With TASK, we obtain for V_O + N near the interface of a-Al2O3 on bixbyite In2O3(001) (distance to interface 1: 2.4 Å, bixbyite In2O3 side) (remark: one site in one model; a metastable level in HSE06; the defect moves or rebonds away from this site; includes a wider rearrangement of the stack; the same calculation in HSE06 missed its lab check) an ε(+3/+2) above EV of bixbyite In2O3 of 0.70 eV.